DFT results

| Compound | Symmetry | Case | Functional | Remark | ¹⁷O quadrupolar coupling constant C<sub>Q</sub> [MHz] | N↑ − N↓ in the atom's Voronoi cell [electrons] |
|---|---|---|---|---|---|---|
| baddeleyite-type hafnia | - | interstitial Ni atom, charge +3, spin 1/2, about C1 symmetry, nucleus: O with 4 Hf at 2.15 to 2.34 Å and 1 Ni at 2.42 Å, 2.42 Å from the atom with the most spin | r2SCAN on HSE06 geometries | - | -3.50 | 0.115 |
| α-aluminum oxide | R-3c, no. 167 | O self-interstitial, charge -1, spin 1/2, about C2 symmetry, nucleus: O with 4 Al at 1.82 to 1.99 Å, 2.16 Å from the atom with the most spin, mean of 2 alike | r2SCAN on HSE06 geometries | this charge is never the stable one | 2.01 | 0.043 |